DFT results

crystal & symmetry & system & theory & remark & result & experiment \\
\hline
LiPO2H2 & C2/m & sheet, 2 layers & PBE+D3(BJ) & - & computed band gap 5.34 eV & - \\
Si3C2Ge & C2 & neutral C-on-Ge antisite, 36-atom cell, from the pure elements & MACE-MPA-0 (machine-learned potential) & - & formation energy -1.47 eV & - \\
BiSbSTe2 & Cm & (010) surface, 8.4 Å film & GGA-PBEsol & - & electron affinity 4.16 eV & - \\
Ge₅Si₃ & R3m & P-for-Si substitution (site 1 of 3), 1 in 12 & GGA-PBEsol & doubtful & substitution energy 0.38 eV & - \\
SSeZr & P6₃mc & 2D form, 2 layers & r²SCAN & doubtful & ionization energy 6.43 eV & - \\
GaInS₃ & C2/m & (110) slab, 11.0 Å film & r2SCAN+rVV10 & doubtful: it includes the strain energy of another functional's geometry & surface energy 0.83 J/m² & - \\
Ag₂Au₃In₃Pd₄ & Imm2 & - & MACE-MPA-0 (machine-learned potential) & - & lowest optical phonon at the zone centre (negative if imaginary) 53.53 cm⁻¹ & - \\
O₂Ti & Pnma & neutral vacant O site (3-fold site), 24-atom cell & HSEsol & - & computed widest gap near the Fermi level 3.134 eV; computed gap between filled and empty levels 1.136 eV & undoped O2Ti (tetragonal): band gap = 3.1 eV \\
AlGa₂InO₆ & Cm & - & MACE-MPA-0 (machine-learned potential) & - & transverse speed of sound in a polycrystal 3.447 km/s; elastic Debye temperature 506.7 K & - \\
HfN₄Ti₂Zr & I4̄m2 & Bi-for-Ti substitution (site 2 of 2), 1 in 8 & LDA & - & density of states within about 0.4 eV of the Fermi level 0.399 states/eV per atom & - \\
C₂SiTa & P3m1 & - & LAK & doubtful: it includes the strain energy of another functional's geometry & formation energy -0.06 eV per atom & - \\
rhombohedral BiFeO₃ & R3c & - & GGA-PBE & not the ground state & magnetic moment 0.75 μB per atom & BiFeO3 (perovskite): saturation moment per atom = 0.01 μB (in a saturating field, 5 K, weak ferromagnetism of canted antiferromagnet, epitaxial film, SQUID magnetometry) \\
L12 MnNi₃ & - & (111) slab, 4.1 Å film & GGA-PBEsol & - & magnetic moment 1.38 μB per atom & - \\
C₆PbSi₅ & P3m1 & neutral O in an interstitial position, 36-atom cell & LDA & - & computed gap between filled and empty levels 0.081 eV & - \\
LiNbOS & Pmm2 & neutral vacant Li site, 32-atom cell & GGA-PBE & - & largest shift of a host atom 0.094 Å & - \\
Ge₃SiSn₂ & Cm & (010) slab, 4.2 Å film, hydrogen-capped & PBE+D3(BJ) & doubtful: it includes the strain energy of another functional's geometry & surface energy relative to the bulk and H2 molecules 0.475 J/m² & - \\
Ni2InSb & Pmn21 & (100) surface, 3.8 Å film & GGA-PBEsol & - & density of states within about 0.2 eV of the Fermi level 0.745 states/eV per atom & - \\
FeRu & Pm3̄m & (110) slab, 4.2 Å film & GGA-PBE & - & work function 4.75 eV & - \\
Al₂InP₃ & I4̄m2 & (100) slab, 4.0 Å film & GGA-PBEsol & - & surface energy 0.73 J/m² & - \\
MoS₄Ti & P6̄m2 & neutral vacant S site (next to 3 Mo), 24-atom cell, from the pure elements & r2SCAN+rVV10 & doubtful: it includes the strain energy of another functional's geometry & formation energy 3.44 eV & - \\
HfO₄W & Cmmm & (010) slab, 13.9 Å film & GGA-PBEsol & - & mean distance to the nearest neighbour 1.996 Å; distance between the film's outermost nuclei 13.12 Å; shortest distance between two atoms 1.905 Å & - \\
NTa₂ & P3̄m1 & Se-for-N substitution, 1 in 9 & GGA-PBE & doubtful: it includes the strain energy of another functional's geometry & substitution energy 5.74 eV & - \\
MgS & - & (001) film, about 10 Å thick, with Ca for the outermost Mg & HSE06@PBE & - & electron affinity 1.36 eV & - \\
InGaS2 & - & sheet & GGA-PBEsol & doubtful & electron affinity 4.50 eV & - \\